formula; space group; functional; result
Sr2SH2; I4/mmm, No. 139; DFT (LDA); volume 17.7 Å³/atom
NaGaSe2S; Cm, No. 8; PET-OMAD-S (machine-learned potential); formation energy -0.48 eV/atom